GGA-PBEsol run on tetragonal AgCaAsO₄ in I-4, #82 finished: a = 5.551 Å, lattice parameter c = 7.959 Å, calculated density = 3.885 g/cc, ⟨d_NN⟩ = 1.870 Å
HISS+SOC run on monoclinic BaHBrCl in Pm, #6, external pressure of 1 GPa (remark: without LO-TO splitting) finished: highest optical phonon frequency at Γ = 4466 1/cm
r²SCAN run on trigonal WHf₂C₃ in P-3m1, #164 finished: ρλ product along [001] = 23.07 10⁻¹⁶ Ω m²
PET-MAD-S 1.6+D3(BJ) (machine-learned potential) run on Ra3Sr3SO5 in Cm finished: mean atomic volume = 22.6 Å^3/atom
r2SCAN+SOC run on monoclinic MgSbSe₂I in C2/m, #12 finished: mean atomic volume = 28.5 Å^3/atom
LDA run on orthorhombic SnZnInLa in Pmmm, #47 finished: density of states within about 0.2 eV of the Fermi energy = 0.479 states/eV per atom
LDA run on trigonal PtZr₂S₆ in P-3m1, #164, uniaxial [1-100] strain of +2% finished: mean atomic volume = 19.9 Å^3/atom
HSE03 run on monoclinic Ge₂Sn₂TeSSe₂ in Cm, #8 (remark: doubtful: it includes the strain energy of another functional's geometry) finished: GeSnSSe–GeSnTeSe mixing energy (Cm endmembers as reference) = 19.26 meV atom⁻¹
r²SCAN run on monoclinic Mg₂Ge₂P₃Sb in C2, #5 (remark: without LO-TO splitting) finished: highest optical phonon frequency at Γ = 375 1/cm
GAM run on rhombohedral Hg₃CdS₃Se in R3m, #160 finished: theoretical electronic band gap = 0.00 eV
EAM (force field) run on orthorhombic NiPtAl₄ in Cmmm, #65 (remark: doubtful: it relaxed to a cell whose proportions differ from the given one's by over 8%) finished: bulk modulus B = 135 GPa
r2SCAN+rVV10 run on monoclinic In₅P₂As₃ in Cm, #8, external pressure of 6 GPa finished: mean atomic volume = 25.0 Å^3/atom
r²SCAN run on monoclinic Ge₄SSe₂Te in C2/m, #12 finished: ΔE_f = -0.08 eV/atom
r²SCAN run on In2GaAl3P6 in P-4m2 finished: mean atomic volume = 22.1 Å^3/atom
GGA-PBEsol run on trigonal VZr₂C₂N in P-3m1, #164 finished: basal-plane resistivity scaling figure of merit (ρ_0λ) = 17.38 10⁻¹⁶ Ω m², ρλ product along [001] = 36.06 10⁻¹⁶ Ω m², isotropic Poisson ratio (VRH) = 0.212, polycrystalline longitudinal sound velocity = 8.767 km s⁻¹, polycrystalline shear wave velocity = 5.297 km s⁻¹, elastic-constant Debye temperature T_D = 782.3 K
GGA-PBEsol run on tetragonal AuNi₂ in I4/mmm, #139 finished: density of states within about 0.2 eV of the Fermi energy = 1.488 states/eV per atom, mean Fermi speed = 2.284 10⁵ m/s, spin polarization around the Fermi energy = -75.22 %, VRH shear modulus G = 58.83 GPa, E_VRH = 160.8 GPa, C11 = 272.3 GPa
GGA-PBEsol run on rhombohedral Mn₃Mo₂Si in R-3m, #166 finished: mean atomic volume = 12.3 Å^3/atom
GGA-PBEsol run on tetragonal PtBa₂H₄ in I4/mmm, #139, lattice parameters set to Sr₂PtH₄ values finished: static relative permittivity = 13.2
r²SCAN run on rhombohedral Au₈SeF₆ in R-3, #148, lattice parameters set to Au₈SF₆ values finished: theoretical electronic band gap = 0.00 eV
r²SCAN run on monoclinic Mo₂TiTa in C2/m, #12, lattice parameters set to TaWMo₂ values finished: λ_ep = 0.810, mean free path l_e of conduction electrons at 300 K = 4.028 nm
GGA-PBEsol run on Cd8S2Te3Se3 in P1 finished: electron effective mass = 0.07 m_e
LAK run on trigonal Zr₆CO₂ in P-31m, #162 (remark: doubtful: it includes the strain energy of another functional's geometry) finished: ΔE_f = -1.49 eV/atom
evGW0@r2SCAN run on rhombohedral Mg₅Se₄Te in R3m, #160 finished: theoretical electronic band gap = 3.31 eV
GGA-PBEsol run on rhombohedral Ge₄SSeTe₂ in R3m, #160, -0.5% isotropic strain within the (0001) plane finished: strain energy = 0.401 meV atom⁻¹, average in-plane stress (tensile positive) = -0.563 GPa
MACE-MPA-0 (machine-learned potential) run on monoclinic CaK₂Cl₄ in C2/m, #12 (remark: without LO-TO splitting) finished: highest optical phonon frequency at Γ = 222 1/cm
rVV10 run on tetragonal CuPt₅Ag₂ in I4/mmm, #139 (remark: doubtful: the k-mesh, or the interpolation on it, may be too coarse) finished: density of states within about 0.2 eV of the Fermi energy = 0.783 states/eV per atom
HSE12s run on orthorhombic YMg₅ in Cmmm, #65, [001]–[100] shear strain: +2.4% finished: lowest zone-centre optic mode frequency (negative when imaginary) = 137.3 1/cm
MACE-MPA-0 (machine-learned potential) run on rhombohedral ZnMg₃STe₃ in R3m, #160 (remark: without LO-TO splitting) finished: highest optical phonon frequency at Γ = 326 1/cm
PET-OMat-S+D3(BJ) (machine-learned potential) run on orthorhombic Sc₂SSe₂ in Immm, #71 finished: ΔE_f = -1.81 eV/atom
GGA-PBEsol run on TiNi2 in Fd-3m, -0.8% uniaxial strain along [001] (remark: without LO-TO splitting) finished: highest optical phonon frequency at Γ = 423 1/cm
PET-MAD-S 1.6 (machine-learned potential) run on HgInPS in R3m finished: lowest zone-centre optic mode frequency (negative when imaginary) = 28.20 1/cm
GGA-PBEsol run on cubic TlK₃Br₄ in Pm-3m, #221 finished: mean atomic volume = 35.2 Å^3/atom